Calculated properties

Within RPBE-D3//r2SCAN+rVV10, C₂H₆(ads) on bare β-phase Si₃N₄(0001) (coverage 0.67 per nm², reacted: split into C2H5 (on Si) and H (on N), 1 C-H bond opened) (remark: not checked against measurements; the surface is metastable, as it has a lower form; other products may be lower) is found to have a reactive adsorption energy from the gas (negative if exothermic) of -1.75 eV.
Within rev-vdW-DF2//r2SCAN+rVV10, ClF₃ adsorbate on a clean GaAs(110) substrate (coverage 0.74 per nm², reacted: split into Cl (on As), F (on As) and 2 × F (on Ga), 3 Cl-F bonds opened) (remark: the same calculation in r2SCAN+rVV10 missed its lab check) is found to have a reactive adsorption energy from the gas (negative if exothermic) of -8.04 eV.